Computed values

PBEsol on HSE06 geometries run on monoclinic HfO2, W substituting for Hf paired with interstitial H, charge -1, spin 1, about C1 symmetry, nucleus: Hf with 7 O at 2.03 to 2.27 Å, 3.3 Å from the atom with the most spin finished: spin-up minus spin-down electron count in the atom's Voronoi cell = 0.008 electrons
hybrid DFT (HSE06) run on 4H-SiC, Mg substituting for Si paired with a Si-on-C antisite, 4H polytype, charge +3, spin 1/2, on the quasi-cubic site of C and the quasi-cubic site of Si, about Cs symmetry, nucleus: Si with 3 C at 1.86 to 1.89 Å, 3.25 Å from the atom with the most spin finished: spin-up minus spin-down electron count in the atom's Voronoi cell = -0.033 electrons, site-projected net spin of s character (PAW sphere) = -0.005 electrons, site-projected net spin of p character (PAW sphere) = -0.025 electrons, d-orbital spin population in the atom's PAW sphere = 0.004 electrons